DFT results

| crystal | symmetry | theory | result |
|---|---|---|---|
| Hf2TaFe5B2 | No. 127 | r²SCAN | local magnetic moment on Hf -0.05 μB |
| CsMnMoCl6 | No. 149 | r2SCAN+U+rVV10 | local magnetic moment on Mn 4.51 μB; local magnetic moment on Mo 2.16 μB; local magnetic moment on Cl 0.03 μB |
| MnRhAs2 | Pmn21 | r²SCAN | local magnetic moment on Mn 3.55 μB |
| TlSrCrF6 | No. 74 | r2SCAN+U | local magnetic moment on Cr 2.39 μB |
| TlAg2SrF8 | P2/m | r²SCAN | local magnetic moment on Ag 0.33 μB |
| KNa2ThF8 | No. 119 | r²SCAN | local magnetic moment on F 0.13 μB |
| K2PaWO6 | No. 225 | r²SCAN | local magnetic moment on Pa 0.16 μB; local magnetic moment on W 0.37 μB |
| Na2TlPuI6 | No. 146 | r2SCAN+U | local magnetic moment on Pu 4.93 μB |